Calculated properties

crystal & space group & system & method & result \\
\hline
yttrium zirconium germanide (YZrGe) & P4/nmm, No. 129 & - & MS0 & V/N 23.2 Å^3/atom \\
potassium magnesium rhodium chloride (KMgRhCl$_6$) & P312, No. 149 & - & BEEF-vdW & min. optical phonon freq. at Γ (imag. as negative) 70.84 cm⁻¹ \\
NbMo2Si6 & C222 & -2% biaxial strain in the (001) plane & SevenNet-0 (machine-learned potential) & strain energy 7.599 meV atom⁻¹; direction-averaged in-plane stress σ$_{ip}$ (positive for tension) -4.368 GPa \\
potassium silver chloride (K$_4$AgCl$_5$) & R-3m, No. 166 & - & optPBE-vdW & electron band mass 0.68 m_0 \\